## VWZr (P4/nmm)
HSE06 results
volume: 17.1 Å³/atom

## NaPZn (P63/mmc)
SCAN0 results
calculated band gap: 2.93 eV

## In2NiZr6 (P-62m)
OFR2 results
remark: doubtful: it includes the strain energy of another functional's geometry
formation energy: -0.31 eV/atom

## ZnSc2O (R3m), on the lattice of MgSc2O
WC results
density of states within about 0.2 eV of the Fermi level: 0.848 states/eV per atom
mean Fermi velocity: 2.274 10⁵ m/s

## S2TeTi (Pmn21)
r2SCAN+D3(BJ) results
density: 4.725 g/cm³
mean distance to the nearest neighbour: 2.444 Å
lattice constant a: 3.534 Å
lattice constant b: 9.451 Å
lattice constant c: 5.041 Å
mean distance from S to its nearest neighbour: 2.444 Å

## AlB8Ta3 (P6/mmm)
PBEsol results
bulk modulus: 262 GPa

## GaPtSrY (Amm2)
WC results
calculated band gap: 0.00 eV

## half-Heusler AsCoZr, +2.4% biaxial strain in the (001) plane, other dimensions held
SCAN0 results
calculated band gap: 2.58 eV

## ScSi2 (scandium disilicide) (Cmcm)
CHGNet 0.3.0 (machine-learned potential) results
remark: doubtful: it relaxed to a cell whose proportions differ from the given one's by over 8%
lowest optical phonon at the zone centre (negative if imaginary): 97.62 cm⁻¹

## K2PtCl6-type rubidium hexachlorotitanate
LDA results
mean electronic relative permittivity: 3.428
long-wavelength refractive index (mean over directions): 1.852
birefringence (extraordinary less ordinary index): 0.000

## GaRhSr (P4/nmm), -0.75% biaxial strain in the (001) plane
LDA results
volume: 22.1 Å³/atom

## GaSi2Zr (I4/mmm)
PBEsol results
remark: without LO-TO splitting
highest zone-center phonon frequency: 286 cm-1

## As2CdSn2 (R-3m), +1.5% shear strain between [11-20] and [1-100]
HSE06 results
calculated band gap: 0.00 eV

## PbS2 (lead(IV) sulfide) (Pbcn)
LDA results
calculated band gap: 0.36 eV

## Br4I2IrLiRb2 (C2/m)
PET-OMAD-S (machine-learned potential) results
highest zone-centre vibration of the computed cell: 271.4 cm⁻¹
energy of mixing from Rb2LiIrBr6 and Rb2LiIrI6 in the P-3m1 structure: 1.208 meV/atom

## NOSc2 (R-3m)
MACE-MPA-0 (machine-learned potential) results
elastic constant C44: 121.3 GPa
Poisson's ratio (Hill average): 0.215
longitudinal speed of sound in a polycrystal: 8.633 km/s
transverse speed of sound in a polycrystal: 5.203 km/s
elastic Debye temperature: 763.0 K

## Cu2GeHgSSeTe2 (Cm), +2.4% uniaxial strain along [001]
LDA results
density of states within about 0.2 eV of the Fermi level: 0.094 states/eV per atom
energy relative to the unstrained cell: 3.001 meV/atom
uniaxial stress, positive in tension: 1.732 GPa

## BiIn2 (P63/mmc)
r²SCAN results
remark: doubtful: the k-mesh, or the interpolation on it, may be too coarse
lattice constant a: 5.475 Å
lattice constant c: 6.687 Å
lab value: a = 5.496, c = 6.579 Å (C7)

## GeMgSe2 (P-3m1)
CAM-B3LYP results
calculated smallest direct gap: 3.730 eV

## AlMo3Nb3Ta (R3)
r²SCAN results
density of states within about 0.2 eV of the Fermi level: 0.608 states/eV per atom

## LaS2Sc (R3m)
rSCAN results
volume: 21.6 Å³/atom

## Ga2GeO6Zn (R3)
HISS+SOC results
elastic constant C33: 377.3 GPa
elastic constant C44: 70.15 GPa
Poisson's ratio (Hill average): 0.326
longitudinal speed of sound in a polycrystal: 7.468 km/s
transverse speed of sound in a polycrystal: 3.797 km/s
elastic Debye temperature: 597.4 K

## CdHgS4Zn2 (R3m)
HSE06 results
calculated band gap: 1.73 eV

## AlSiTe3 (C2/m), +1.5% biaxial strain in the (001) plane
r2SCAN+rVV10 results
calculated band gap: 1.33 eV

## Co2TaSi3 (P-4m2)
optB86b-vdW results
calculated band gap: 0.00 eV

## GaSe3Y (R3m)
rev-vdW-DF2 results
elastic constant C33: 50.20 GPa
elastic constant C44: 17.17 GPa
Poisson's ratio (Hill average): 0.245

## PtAs2 (platinum diarsenide) (C2/c)
HSE06 results
calculated band gap: 1.23 eV
lab value: PtAs2 (Pa-3): band gap 0.55 eV

## Mg2STe (P3m1), +1.5% biaxial strain in the (0001) plane
r²SCAN results
energy relative to the unstrained cell: 2.969 meV/atom
mean in-plane stress, positive in tension: 1.138 GPa

## Si3Ge11 (R3m)
r²SCAN results
remark: without LO-TO splitting
highest zone-center phonon frequency: 405 cm-1

## SnZr3 (P63/mmc)
r²SCAN results
remark: without LO-TO splitting
highest zone-center phonon frequency: 204 cm-1

## KAlO2 (potassium aluminate) (Pna21)
PBEsol results
remark: without LO-TO splitting
highest zone-center phonon frequency: 888 cm-1

## Cd3Se2Te3Zn2 (Imm2)
r²SCAN results
formation energy: -0.63 eV/atom